formula  symmetry  system  functional  remark  result
cubic W  Pm-3n  C interstitial (C_i), in 1 bar CH4 + 1 bar H2, provided no compound precipitates  DFT (r2SCAN)  this method missed its lab check on heats of solution  log10 of the solubility in C atoms per host atom (100 °C) -33.1; log10 of the solubility in C atoms per host atom (400 °C) -15.8; log10 of the solubility in C atoms per host atom (800 °C) -7.5
a-InGaZnO4 at a low density of 5.53 g/cm³  -  O atom (neighbours Ga at 1.87 Å (which has 5 O), Ga at 1.90 Å (5 O), Zn at 1.93 Å (4 O)), defect-free quenched configuration #7, spectral broadening 1 eV, measured ZnO peak used as the energy calibration standard  LAK with a full core hole on r2SCAN geometries  not checked against measurements; a learned potential made the glass  peak cross-section of the O K-edge absorption (1st of 2 peaks) 1.25 Mb; peak cross-section of the O K-edge absorption (2nd of 2 peaks) 0.74 Mb